Simulation summary

Task: estimate the BEEF-vdW result for LaYSi2O7 (space group C2).
Answer: volume per atom 14 Å^3/atom

Q: What does PET-MAD-S 1.6 (machine-learned potential) give for Y12SiGeTe6Se4 (space group C2/m)?
A: The volume per atom is 27 Å^3/atom.

Q: What does r²SCAN give for Zr2TaGe2 (space group P4/mbm)?
A: The volume per atom is 18 Å^3/atom.

Q: What does GGA-PBEsol give for PdAgSn2 (space group P-3m1)?
A: The volume per atom is 21 Å^3/atom.

Task: estimate the PET-OMAD-S (machine-learned potential) result for ScPd5Zn4 (space group P4/mmm).
Answer: volume per atom 14 Å^3/atom

Task: estimate the AM05 result for HfTi2Ru2NiGa2Al (space group Amm2).
Answer: volume per atom 15 Å^3/atom

Q: What does PET-OMat-S (machine-learned potential) give for MnFe2Ni3 (space group P4/mmm)?
A: The volume per atom is 11 Å^3/atom.

Q: What does r²SCAN give for ordered Hf0.5Zr0.5Se2 (space group Pc)?
A: The volume per atom is 23 Å^3/atom.